Simulation summary

Formula	Space group	Case	Functional	Remark	ΔEf [eV]
TiAgAl2	P4/mmm, No. 123	neutral Al vacancy, 32-atom cell, chemical potentials of the pure elements	DFT (PBEsol)	-	1.70
ordered Si1.5Ge0.5C	Pmm2, No. 25	neutral C vacancy (site 2 of 3), 24-atom cell, chemical potentials of the pure elements	revPBE	doubtful: it includes the strain energy of another functional's geometry	2.21
Be12Ti	C2/m, No. 12	neutral Be vacancy (10-fold site), 26-atom cell, Be-rich growth conditions	DFT (PBEsol)	-	2.04
Sb6Se4Te5	P1, No. 1	neutral Sb-on-Te antisite (site 4 of 5), 30-atom cell, chemical potentials of the pure elements	PBE+D3(BJ)	-	0.53
anti-PbCl2-type cesium selenide	-	neutral Cs vacancy (3-fold site), 24-atom cell, Cs-rich growth conditions	PBE+D3(BJ)	doubtful: it includes the strain energy of another functional's geometry	2.47
ordered Hf0.75Zr0.25O2	I-42m, No. 121	neutral O vacancy (4-fold site), 24-atom cell, chemical potentials of the pure elements	revPBE	doubtful: it includes the strain energy of another functional's geometry	5.63
molybdenum diboride	P6_3/mmc, No. 194	neutral B vacancy (site 2 of 3), 48-atom cell, B-rich growth conditions	r2SCAN meta-GGA	-	0.36
ordered LiZnP0.5As0.5	R3m, No. 160	neutral Li vacancy (10-fold site), biaxial ε∥ = +1.2% in (0001) ({111} in cubic indices), 24 atoms/cell, μi from the pure elements	PET-OMat-S (machine-learned potential)	-	1.61
Sn3ZnO4	P-1, No. 2	neutral Sn vacancy (site 3 of 3), 32-atom cell, chemical potentials of the pure elements	MACE-MPA-0+D3(BJ) (machine-learned potential)	doubtful: it relaxed to a cell whose proportions differ from the given one's by over 8%	2.17
orthorhombic silicon diselenide	-	neutral O interstitial, 36-atom cell, Si-rich growth conditions	PBE+D4	doubtful: it includes the strain energy of another functional's geometry	-1.30
Y2ScInN4	I-4m2	neutral N vacancy (next to 2 In, 1 Sc and 3 Y), 32-atom cell, from the pure elements	r2SCAN+rVV10	doubtful: it includes the strain energy of another functional's geometry	2.84
BaMg2Zn2Si3	P-4m2, No. 115	neutral Zn vacancy, 32-atom cell, chemical potentials of the pure elements	PET-OMat-S (machine-learned potential)	-	0.82
TaMoS2Se2	P-6m2, No. 187	neutral Se vacancy, 24-atom cell, chemical potentials of the pure elements	PBE+D3(BJ)	-	2.54
HfSiC2	P6_3mc, No. 186	neutral H interstitial, (0001) biaxial strain ε = +0.8% (indexed on the ordered crystal's axes), 32 atoms per cell, elemental reference states	DFT (PBEsol)	-	0.74
copper thiochromite	I4_1/amd, No. 141	neutral Cu-on-Cr antisite, 28-atom cell, chemical potentials of the pure elements	r2SCAN meta-GGA	doubtful: it includes the strain energy of another functional's geometry	2.85
Si2CGe	P3m1, No. 156	neutral Si vacancy (4-fold site), 36-atom cell, chemical potentials of the pure elements	DFT (PBE)	doubtful	-1.31
ordered NaAgSe0.25S0.25Te0.5	I4mm, No. 107	neutral Te vacancy, 24-atom cell, chemical potentials of the pure elements	r2SCAN meta-GGA	-	2.22
TaVO4	Cmmm, No. 65	neutral Ta vacancy, 24-atom cell, chemical potentials of the pure elements	DFT (PBEsol)	-	4.43
indium monotelluride	P6_3/mmc, No. 194	neutral In vacancy, 32-atom cell, Te-rich growth conditions	DFT-LDA	doubtful: it includes the strain energy of another functional's geometry	1.48
Ti4C3N	Pm-3m, No. 221	neutral N vacancy, 32-atom cell, chemical potentials of the pure elements	DFT (PBEsol)	-	3.19
TiMoN	P3m1	neutral Ti vacancy, 27-atom cell, from the pure elements	DFT (PBE)	doubtful: it includes the strain energy of another functional's geometry	3.49
A-type lanthanum oxide	-	neutral O vacancy (6-fold site), 30-atom cell, La-rich growth conditions	DFT (PBEsol)	-	0.56
In2MnFeO6	P-6m2, No. 187	neutral O vacancy (next to 3 Fe), 30-atom cell, chemical potentials of the pure elements	DFT (PBE)	not the ground state	2.80
ordered Mg0.25Zn0.75O	P3m1, No. 156	neutral Zn vacancy (site 1 of 3), 32-atom cell, chemical potentials of the pure elements	DFT (PBEsol)	-	5.61
ordered HfTa1.5Nb1.5C4	P1, No. 1	neutral C vacancy (site 5 of 8), 32-atom cell, chemical potentials of the pure elements	PET-OMat-S (machine-learned potential)	-	0.77
SnSi2	Cm	neutral Si vacancy (next to 1 Si and 3 Sn), 30-atom cell, Sn-rich	r2SCAN meta-GGA	doubtful: it includes the strain energy of another functional's geometry	2.54
ordered Sn0.2Si0.8C	P3m1, No. 156	neutral Cu interstitial, 30-atom cell, chemical potentials of the pure elements	DFT-LDA	doubtful: it includes the strain energy of another functional's geometry	4.20
ordered KTa0.5Nb0.5O3	Pm, No. 6	neutral O vacancy (site 3 of 5), 30-atom cell, chemical potentials of the pure elements	DFT (PBE)	doubtful: it includes the strain energy of another functional's geometry	5.26
In3AlNP3	Amm2, No. 38	neutral In vacancy (next to 1 N), 32-atom cell, chemical potentials of the pure elements	AM05	doubtful: it includes the strain energy of another functional's geometry	4.23
TaWMo	I4mm, No. 107	neutral Mo-on-Ta antisite, 27-atom cell, chemical potentials of the pure elements	DFT (PBEsol)	-	0.40
ordered Al0.625Ga0.375Te0.5Se0.5	-	neutral Al-on-Ga antisite (next to 1 Al and 3 Se) in a sheet, 32-atom cell, chemical potentials of the pure elements	DFT (PBE)	doubtful: it includes the strain energy of another functional's geometry	-0.15
zirconium silicon sulfide	P4/nmm, No. 129	neutral S vacancy, 24-atom cell, chemical potentials of the pure elements	DFT-LDA	-	3.85